Computed values

formula & case & functional & remark & result \\
\hline
hydroxylated monoclinic HfO$_{2}$(001) surface (7.6 bridging OH/nm²) & Cl atom (in Cl2Hf; bonded to Hf) of the adsorbed product of the step O-H* + O-HfCl3* → (O)2HfCl2* + HCl (earlier: HfCl4 binds at O-H and loses Cl as HCl), coverage 0.95 per nm² & PBEsol ΔSCF on r2SCAN+rVV10 geometries & not checked against measurements; the product may have lower forms & ΔBE(Cl 2p3/2) vs. Cl bonded to Hf in HfCl$_{4}$(g) -2.43 eV \\
F-capped Si(111) with F bonded 1:1 to the top-layer Si atoms & Cl atom (in BCl2; bonded to B; one of 2 alike) of reacted BCl3 (split into BCl2F (with F from the slab, with no bond to the surface) and Cl (on Si)), coverage 0.87 per nm² & PBEsol ΔSCF on r2SCAN+rVV10 geometries & not checked against measurements; an idealized termination; other products may be lower & ΔBE(Cl 2p3/2) vs. Cl bonded to B in BCl$_{3}$(g) -0.82 eV \\